Simulation summary

r²SCAN gives Sr2CuSn6 (Amm2) an interband ε2 (3 eV) of 12 and an interband ε2 (5 eV) of 6.4.
r²SCAN predicts that B₂TeO₆ (P2₁/c, No. 14) has a volume of 13.7 Å³/atom.
r²SCAN gives Pd₄AgAu₄ (I4/mmm, No. 139) an interband ε2 (0.5 eV) of 33, an interband ε2 (0.75 eV) of 29, an interband ε2 (1 eV) of 28, an interband ε2 (1.25 eV) of 26, an interband ε2 (1.5 eV) of 23 and an interband ε2 (2 eV) of 16.
r2SCAN+U gives CuGaRhO4 (P4122) an electrons per atom (filled shells, Rh 4d) of 7.3, a band centre from the valence band top (filled shells, Rh 4d) of -2.49 eV, an electrons per atom (filled shells, O 2p) of 5.0 and a band centre from the valence band top (filled shells, O 2p) of -4.47 eV.